Computed values

r2SCAN gives Co₂HfSi₂ [No. 139] ([100]–[001] shear strain: +1.2%) a lowest optical phonon at the zone centre (negative if imaginary) of 139.6 cm⁻¹.
PET-OMAD-S+D3(BJ) (machine-learned potential) predicts that ordered Ga₀.₂₅Al₀.₇₅N [No. 215] (biaxial ε_∥ = +1.5%, (111) plane) has a volume of 11 Å³/atom.
r2SCAN+D3(BJ)-ATM predicts that Zr₃MoC₂N₂ [No. 187] has a volume of 12 Å³/atom.
optB88-vdW predicts that ordered TaW₀.₅Mo₀.₅ [No. 123] has an energy of formation of -0.2 eV/atom.
N12 gives RbCaH2F [P4/mmm] (-0.8% uniaxial strain along [100]) a volume of 18 Å³/atom.
CAM-B3LYP+SOC predicts that Na₂GeTeO₆ [No. 148] (lattice fixed to that of Na₂TiTeO₆) (remark: without LO-TO splitting) has a top optical phonon of 822 cm-1.
HSE06 predicts that Ge7Sn3 [Imm2] has an energy of formation of 0.1 eV/atom.
LAK gives Ga3PSb2 [P3m1] (+1.5% shear strain between [0001] and [11-20]) a density of states within about 0.2 eV of the Fermi level of 0.020 states/eV per atom.